Simulation summary

formula & symmetry & system & method & result \\
\hline
SnPt2O6 & C2/m, no. 12 & - & r²SCAN+rVV10 & avg. on-site spring constant k of Pt 692 N/m; avg. on-site spring constant k of Sn 388 N/m; avg. on-site spring constant k of O 260 N/m \\
ZnMgSi2As4 & I-4, no. 82 & conduction-band electrons & HSE06 with spin–orbit coupling & thermoelectric power (TEP) at 300 K with doping of 1e+18 per cubic centimetre -373 uV/K; thermoelectric power (TEP) at 300 K with doping of 1e+19 per cubic centimetre -190 uV/K; thermoelectric power (TEP) at 300 K with doping of 1e+20 per cubic centimetre -108 uV/K; thermoelectric power (TEP) at 300 K with doping of 1e+21 per cubic centimetre -40 uV/K \\